crystal & space group & case & method & remark & result \\
\hline
reaction SiH3N(CH3)2* → N(CH3)2* + SiH3* on Si-terminated C54-TiSi2(111) precovered with 3.7 N(CH3)2 per nm² & - & slab cell with a surface area of 1.36 nm² & optB88-vdW//rev-vdW-DF2 & the same calculation in rev-vdW-DF2 missed its lab check on clean surfaces' barriers; the layer rearranges into a higher form than its reference, and a lower one may exist; the barrier may be far too high, as the top wasn't joined to the reactant; no saddle, as the path falls straight to the products & apparent barrier along the proposed path, referenced to the gas-phase reactant 0.57 eV \\
indium zinc oxide (amorphous, 1 In per 5 Zn) & - & O atom (bonded to 1 In and 3 Zn; 2.91 Å from the defect) at interstitial H (charge -1; as H on metal; nearest metals Zn at 1.7 Å, Zn at 1.7 Å, Zn at 2.1 Å, Zn at 2.6 Å and In at 3.1 Å) & r²SCAN & such values missed their lab check; a learned potential made the glass; usually not the lowest form at this charge & C_Q(¹⁷O) -1.56 MHz; electric field gradient asymmetry parameter 0.42 \\
Y at the Σ3 symmetric tilt boundary with (111) boundary plane and [1-10] tilt axis in fcc Cu & - & one impurity atom per 0.66 nm² & r²SCAN & not checked against measurements & E(solute at its most stable site on either fracture surface) − E(solute on a substitutional site in bulk Cu) -1.74 eV \\
bare Ta(110) & - & ordered monolayer of the thiol C7H8S (R-SH → RS* + ½ H2, R = benzyl), 5.21 molecules per nm², 2 per cell & r2SCAN+rVV10 on rev-vdW-DF2 geometries & this kind of calculation missed its lab check; such changes were mostly too negative & coating-induced work function change -2.34 eV \\
IrAl & Pm-3m, cubic & vacancy-assisted Ru migration, from substitutional Ru on the Al sublattice plus an Al vacancy, the most stable pair having Ru on an Ir site & PBEsol on r2SCAN geometries & not checked against measurements; an upper bound; activation energies built on it missed their lab check & barrier to long-range 3D migration 2.11 eV; E$_{saddle}$,max (solute hops) − E$_{min}$ (solute–vacancy pair) 1.73 eV \\
wurtzite AlN & P63mc & Hf on Al's site next to Hf on Al's site, charge 0, spin 1, about Cs symmetry, nucleus: Al with 4 N at 1.80 to 1.90 Å, 3.28 Å from the atom with the most spin & HSE06 & the ground state is unsure & quadrupole coupling constant C$_{Q}$(²⁷Al) 3.48 MHz; asymmetry parameter η 0.40; spin-up minus spin-down electron count in the atom's Voronoi cell 0.020 electrons; s contribution to the site's PAW-sphere spin magnetisation 0.008 electrons; local p-channel spin population (PAW-sphere projection) 0.010 electrons; integrated d spin density inside the atomic PAW sphere 0.003 electrons \\
Ru & Fm-3m, cubic & (111)[11-2] shear loading, all other σ$_{ij}$ = 0 & RPBE & the same calculation in r2SCAN missed its lab check; in r2SCAN an instability sets in before the peak & τ$_{ideal}$ (true shear stress, first peak) 21.4 GPa \\
Ta(CH3)3Cl2 adsorbed on Al-terminated Al3Ta(110) precovered with 7.2 Cl per nm² & - & 1.4 nm² cell & rev-vdW-DF2 & this method missed its lab check on clean surfaces; the surface itself rearranges; the layer rearranges into a lower form than its reference; the layer has a lower arrangement that the search missed; may include a further rebuilding of the surface & chemisorption or physisorption energy (negative if bound) -0.78 eV; change in adsorption energy relative to the clean surface (positive = weaker binding) -0.22 eV \\
amorphous In-Ga-Zn oxide (In:Ga:Zn = 5:1:6) & - & O atom (neighbours Zn at 2.04 Å (which has 4 O), In at 2.11 Å (6 O), In at 2.30 Å (6 O), In at 2.36 Å (6 O)), defect-free, quenched sample 7, 1 eV broadening, energy scale calibrated to ZnO's measured peak & LAK with a full core hole on r2SCAN geometries & such values missed their lab check; a learned potential made the glass & oxygen K-edge XAS onset (0.25 Mb cross-section threshold) 531.29 eV; O K-edge XAS intensity-weighted average energy (IWAE, 528–548 eV) 538.12 eV; energy of the 1st of 2 peaks in the oxygen K-edge X-ray absorption spectrum 533.2 eV; energy of the 2nd of 2 peaks in the O K-edge XANES 537.1 eV \\
SiC & P6$_{3}$mc, hexagonal & V substituting for Si at the C-core vacancy-type Frank partial dislocation, 4H polytype, b = 1/4[0001], line direction ⟨11-20⟩, fault plane (0001), lowest-energy core found, one defect every 12.3 Å along the line & HSE06 on r2SCAN geometries & the same calculation in r2SCAN missed its lab check in Si & defect–dislocation binding energy at E$_{F}$ = E$_{V}$ + 0.74 eV, positive for attraction 1.51 eV; defect–dislocation binding energy at E$_{F}$ = E$_{V}$ + 2.27 eV, positive for attraction 2.05 eV \\
charge-compensated Gd-doped tetragonal HfO$_{2}$ (P42/nmc) with Gd on 6.25% of cation sites and vacancies on 1.56% of O sites & - & lattice-matched to the polar phase's (001) plane under -3% biaxial strain, own minimum-energy orientation, cation disorder from a single Hf$_{30}$Gd$_{2}$O$_{63}$ SQS & PBEsol & the same calculation in r2SCAN+rVV10 missed its lab check & relative energy (polar Pca2_1 film = 0) 10.7 meV per formula unit \\
intermediate in the aqueous oxidation of the Si-Si bond of Si(SiH3)3-SiH3 (a cluster model of silicon) by H2O2 with F⁻ & - & 3 further explicit waters, etchant at 1 mol/L, its parts already together, multistep oxidation; at this point: with the bond broken and nothing in its place & B3LYP-D4/C-PCM & - & d(Si–Si) for the bond to the leaving group 3.187 Å \\